Computed values

- aluminum [Fm3̄m, cubic], kink in the A-type step on the (111) surface, non-reconstructed (659) vicinal model, 9.9 Å between kinks, 9.4 Å terraces: r²SCAN+rVV10 on rescaled PBEsol geometries (remark: this method missed its lab check; not converged with the slab's thickness or the k-mesh) kink creation energy 76 meV, average thermal kink spacing estimated at 25 °C for non-interacting kinks 3.0 nm, average thermal kink spacing estimated at 200 °C for non-interacting kinks 1.2 nm, average thermal kink spacing estimated at 400 °C for non-interacting kinks 0.81 nm